DFT results

1. WCo2Ni (space group P4/mmm), -1.2% strain applied along the [001] axis: BEEF-vdW (remark: doubtful: the average over energy may be far from the value at the Fermi level itself, and can even change the other way) density of states N(E) averaged over approximately EF ± 0.2 eV 0.564 states/eV per atom
2. NiIr2Se4 (space group C2/m): hybrid DFT (HSE06) calculated band gap 0.0 eV
3. Ag2CoSnS4 (space group I-4), -1% equibiaxial strain in (001): hybrid DFT (HSE06) max. atomic spin moment ms 2.572 Bohr magnetons, energy relative to the unstrained structure 0.791 meV/atom, mean in-plane stress σ∥ (positive = tensile) -0.546 GPa
4. Sc2PdSi2 (space group C2/m), -1.2% strain applied along the [001] axis: hybrid DFT (HSE06) V/N 17 Å³/atom
5. Ba2PtF6 (space group I4/mmm): MACE-MPA-0 (machine-learned potential) (remark: without LO-TO splitting) top zone-centre optical mode 501 cm⁻¹
6. MnAg3Se4 (space group I-42m), spins ferromagnetic: EV93 density of states N(E) averaged over approximately EF ± 0.4 eV 0.465 states/eV per atom, near-EF spin polarization 56.90 %, max. atomic spin moment ms 2.641 Bohr magnetons
7. eta2-AlCu: DFT (r2SCAN) shortest Cu–neighbor distance in the first coordination shell 2.383 Å, maximum distance from Cu to its first-shell neighbors 2.756 Å
8. LiO2I (space group Cmcm): DFT (LDA) (remark: doubtful: it relaxed to a cell whose proportions differ from the given one's by over 8%) lowest optical-branch frequency at the BZ center (negative for an imaginary mode) 69.77 cm⁻¹